HSE06 hybrid DFT run on Ti₆GaC (space group R3̄) finished: DOS near EF (about ±0.2 eV) = 0.539 states/eV per atom
DFT (PBEsol) run on Nb₃WCN₃ (space group P3m1), (112̄0) face, 4.4 Å film finished: DOS near EF (about ±0.2 eV) = 0.811 states/eV per atom
HSE12+SOC run on Ni₂AuSn₂ (space group P3m1), (112̄0) face, 8.5 Å film finished: DOS near EF (about ±0.2 eV) = 0.384 states/eV per atom
DFT (PBEsol) run on ScPt2Si2 (space group P4/nmm), (100) surface, 5.8 Å film (remark: doubtful) finished: DOS near EF (about ±0.2 eV) = 0.655 states/eV per atom
r2SCAN meta-GGA run on RhPt (space group R3̄m), (101̄1) face, 4.7 Å film finished: DOS near EF (about ±0.2 eV) = 1.714 states/eV per atom
r2SCAN meta-GGA run on CaRhSi (space group P4/nmm), (101) face, 14.0 Å film finished: DOS near EF (about ±0.2 eV) = 0.539 states/eV per atom
r2SCAN meta-GGA run on LaRuPdSi₂ (space group I4̄m2), (100) face, 6.2 Å film finished: DOS near EF (about ±0.2 eV) = 0.680 states/eV per atom
HSE06 hybrid DFT run on SrNi₃Ge₂ (space group P6₃/mmc), (101̄0) face, 10.4 Å film finished: DOS near EF (about ±0.2 eV) = 0.465 states/eV per atom
DFT-LDA run on FeCo5Al4, (110) film, about 8 Å thick, with Sn for the outermost Al finished: DOS near EF (about ±0.2 eV) = 0.573 states/eV per atom, spin polarization near the Fermi level = -9.98 %, largest atomic spin magnetic moment = 2.571 μB
DFT-LDA run on Ga₃Al₂P₂Sb₃ (space group R3m) finished: DOS near EF (about ±0.2 eV) = 0.032 states/eV per atom
r2SCAN+rVV10 run on LuNi (space group Pnma), (010) face, 8.0 Å film finished: DOS near EF (about ±0.2 eV) = 0.685 states/eV per atom
DFT (PBEsol) run on Cs₂IrClBr₅ (space group I4mm), (100) face, 11.0 Å film finished: DOS near EF (about ±0.2 eV) = 0.830 states/eV per atom, spin polarization near the Fermi level = -71.61 %, largest atomic spin magnetic moment = 0.568 μB
HSE06 hybrid DFT run on Hf₂Nb₂CN₂ (space group Imm2), (100) face, 6.6 Å film finished: DOS near EF (about ±0.2 eV) = 0.404 states/eV per atom
r2SCAN+rVV10 run on V₄Cr₃ (space group Cm), (010) face, 5.8 Å film finished: DOS near EF (about ±0.2 eV) = 1.344 states/eV per atom
DFT-LDA run on TiAuAl, (11-20) film, about 9 Å thick, with Ga for the outermost Al finished: DOS near EF (about ±0.2 eV) = 0.956 states/eV per atom
r2SCAN+D3(BJ)-ATM run on Ti₄InSbN₂ (space group P6̄m2) finished: DOS near EF (about ±0.2 eV) = 0.655 states/eV per atom
MS1 run on Ir₄Co, (0001)-cut slab, about 11 Å thick ({111} on the underlying cubic axes), with Rh for the outermost Ir finished: DOS near EF (about ±0.2 eV) = 1.181 states/eV per atom, spin polarization near the Fermi level = -7.45 %, largest atomic spin magnetic moment = 1.543 μB
DFT-LDA run on NbCo₂Ni (space group R3̄m), (0001) face, 18.5 Å film finished: DOS near EF (about ±0.2 eV) = 1.005 states/eV per atom, spin polarization near the Fermi level = -27.29 %, largest atomic spin magnetic moment = 0.686 μB
r2SCAN+rVV10 run on AuCu₂Zn (space group I4̄m2), (100) face, 9.4 Å film (remark: doubtful) finished: DOS near EF (about ±0.2 eV) = 0.248 states/eV per atom
HSEsol run on VMo₄GeSi₂ (space group I4/mcm), (101) face, 10.8 Å film finished: DOS near EF (about ±0.2 eV) = 0.556 states/eV per atom
DFT (PBEsol) run on La₃RhAg₂In₃ (space group P6̄2m), (101̄0) face, 19.5 Å film finished: DOS near EF (about ±0.2 eV) = 0.896 states/eV per atom
HSE06 hybrid DFT run on Mn₈N, (111)-cut slab, about 8 Å thick finished: DOS near EF (about ±0.2 eV) = 0.234 states/eV per atom, spin polarization near the Fermi level = -8.81 %, largest atomic spin magnetic moment = 3.985 μB
rMS-RPBEl run on Nb₂AsP (space group Imm2), (010) face, 15.3 Å film finished: DOS near EF (about ±0.2 eV) = 0.448 states/eV per atom
r2SCAN+rVV10 run on BaNiGe₂ (space group R3̄m), (112̄0) face, 6.1 Å film finished: DOS near EF (about ±0.2 eV) = 0.621 states/eV per atom